## amorphous InGaZnO4, O atom (neighbours Ga at 1.79 Å (which has 4 O), Ga at 1.85 Å (3 O), Zn at 1.95 Å (4 O); 3.06 Å from the defect) at an O vacancy holding one H (charge 0; as H on metal; the missing O was bonded to 1 Ga and 2 Zn; nearest metals Zn at 1.8 Å, Ga at 1.9 Å, Zn at 2.0 Å, Zn at 2.7 Å and Zn at 3.3 Å)
r2SCAN results
remark: not checked against measurements; a learned potential made the glass; it may ionize in a larger cell; this form is never the stable one in HSE06
¹⁷O Fermi contact term: -81.3 MHz
¹⁷O hyperfine tensor eigenvalue closest to zero: -73.7 MHz
intermediate-magnitude principal value of the ¹⁷O hyperfine tensor: -74.2 MHz
principal value of A(¹⁷O) with the largest magnitude: -96.1 MHz